First-principles data

Calculations on Co3InSn2 (space group P6/mmm) with r2SCAN meta-GGA yield a mean atoms-in-molecules (AIM) charge on Co of -0.26 e, a mean atoms-in-molecules (AIM) charge on In of 0.34 e and a mean atoms-in-molecules (AIM) charge on Sn of 0.21 e.
With HSE06 hybrid DFT, we obtain for AlCu2MnTe4 (space group I-42m) a calculated bandgap E_g for a single spin orientation of 2.19 eV.
With r2SCAN meta-GGA, we obtain for BiLi3Mg2O6 (space group C2/m) a calculated minimum direct band gap with spin-orbit coupling of 2.92 eV.
Calculations on BrF2Rb3 (space group Immm) with r2SCAN+rVV10 yield a volume per atom of 28.7 Å³ per atom.
With r2SCAN+U, we obtain for MnF3 (manganese(III) fluoride) (space group P4/m) a Bader volume averaged over Mn sites of 7.5 Å^3 and a Bader volume averaged over F sites of 15.0 Å^3.
Calculations on Sn3Ti5 (space group P63/mcm) with r2SCAN meta-GGA (remark: metallic, and in good metals electrons carry most of the heat) yield a B/G of 2.13, a P-wave velocity V_P of 5.34 km s⁻¹, a speed of sound (transverse waves) of 2.87 km s⁻¹, an average sound speed v_avg of 3.20 km s⁻¹, a θ_D of 357 K and a lower limit of lattice thermal conductivity of 0.87 W m-1 K-1.
With r2SCAN meta-GGA, we obtain for Mg4Zn5 (space group I4/mmm) a calculated band-gap energy of 0.00 eV.
With r2SCAN+U, we obtain for Tl3CdMn2F9 (space group P-3m1) a net spin moment of 0.00 Bohr magnetons per atom.
Calculations on Cu3Ir3S8 (space group R-3m) with r2SCAN meta-GGA yield a Cu-3d N(E_F) per eV per Cu atom of 0.56, an Ir-5d N(E_F) per eV per Ir atom of 0.65 and a S-3p N(E_F) per eV per S atom of 0.59.
With r2SCAN meta-GGA, we obtain for YWC2 (space group Pnma) an Y-4d N(E_F) per eV per Y atom of 0.29, a W-5d N(E_F) per eV per W atom of 0.49 and a C-2p N(E_F) per eV per C atom of 0.15.
With r2SCAN meta-GGA, we obtain for NiScY (space group C2/m) an electric field gradient V_zz at Ni of -4.06 ×10²¹ V/m², a Ni quadrupolar asymmetry parameter η_Q of 0.26, a Ni quadrupolar coupling magnitude of 15.9 MHz and a highest Ni NQR frequency of 8.04 MHz.
Calculations on Bi2S4Sn3Te2 (space group R-3m) with r2SCAN meta-GGA yield an electronic band gap at the r2SCAN level without SOC of 0.12 eV.
Calculations on Al4Ba7Ge9 (space group Fmm2) with r2SCAN meta-GGA yield a Ba-5d N(E_F) per eV per Ba atom of 0.50, an Al-3p N(E_F) per eV per Al atom of 0.21, a Ge-4s N(E_F) per eV per Ge atom of 0.039 and a Ge-4p N(E_F) per eV per Ge atom of 0.23.
Calculations on ordered AgInSe0.5S1.5 (space group C2) with r2SCAN+rVV10 yield a rigidity modulus of 13.0 GPa, a modulus of elasticity in tension of 36.3 GPa, a Poisson's ratio ν of 0.40, a density of 5.15 g/cm3, a bulk modulus of elasticity of 58.0 GPa and a universal anisotropy index (5G_V/G_R + K_V/K_R − 6) of 1.2.
With r2SCAN meta-GGA, we obtain for CaInO5Ta (space group C2/c) an electron mass parallel to the b-axis of 0.44 m0, an electron effective mass perpendicular to the bc plane of 0.47 m0 and a c-axis electron effective mass of 0.79 m0.
Calculations on Bi2Sc6V (space group P-62m) with r2SCAN meta-GGA yield a rigidity modulus of 42.9 GPa, a modulus of elasticity in tension of 106 GPa, a Poisson's ratio ν of 0.23, a density of 5.71 g/cm3, a bulk modulus of elasticity of 65.7 GPa and a universal anisotropy index (5G_V/G_R + K_V/K_R − 6) of 0.20.
Calculations on AgCu7 (space group Fm-3m) with r2SCAN meta-GGA (remark: metallic, and in good metals electrons carry most of the heat) yield an electronic thermal conductivity κ_e at 300 K estimated using the Wiedemann-Franz law of 340 W m-1 K-1, a B/G of 3.39, a P-wave velocity V_P of 4.75 km s⁻¹, a speed of sound (transverse waves) of 2.19 km s⁻¹, an average sound speed v_avg of 2.46 km s⁻¹, a θ_D of 318 K and a lower limit of lattice thermal conductivity of 0.96 W m-1 K-1.
Calculations on Cl6CuNaPu (space group P-31c) with r2SCAN+U+rVV10 yield an electric field gradient V_zz at Na of -0.103 ×10²¹ V/m², a Na quadrupolar asymmetry parameter η_Q of 0.39, a Na quadrupolar coupling magnitude of 0.259 MHz, a highest Na NQR frequency of 0.133 MHz, an electric field gradient V_zz at Cu of -1.15 ×10²¹ V/m² and a Cu quadrupolar asymmetry parameter η_Q of 0.73.
With HSE06 hybrid DFT, we obtain for Br4O2OsRb2 (space group I4/mmm) a calculated band-gap energy of 2.88 eV.
With r2SCAN meta-GGA, we obtain for CCoFeGe2La2 (space group Cm) an unscreened plasma frequency of 1.54 eV, a v_F,rms of 2.33 ×10⁵ m/s, a ρ_0 × λ of 51.6 ×10⁻¹⁶ Ω m², a minimum plasma frequency of 1.23 eV, an ω_p,max of 1.83 eV and an electrical resistivity times electron mean free path (ρ·λ) for transport along the best axis of 39.3 ×10⁻¹⁶ Ω m².
With r2SCAN meta-GGA, we obtain for Al4Mg3 (space group R-3m) a mean atoms-in-molecules (AIM) charge on Mg of 1.49 e and a mean atoms-in-molecules (AIM) charge on Al of -1.12 e.
With r2SCAN+rVV10, we obtain for IrSTe2Y4 (space group P2/m) a density of states at the Fermi level with spin-orbit coupling of 0.50 per eV per atom.
With r2SCAN meta-GGA, we obtain for Fe5Ga2Si (space group I4/mmm) a bulk resistivity times mean free path along the axis where the product is largest of 19.1 ×10⁻¹⁶ Ω m².
Calculations on Hf4InSnC2 (space group P-6m2) with r2SCAN meta-GGA yield an occupation n_5s per Sn atom of 1.4, an occupied Sn 5s band center relative to the Fermi level of -7.90 eV, an occupation n_5p per Sn atom of 2.8, an occupied Sn 5p band center relative to the Fermi level of -3.42 eV, an occupation n_2p per C atom of 3.3 and an occupied C 2p band center relative to the Fermi level of -3.86 eV.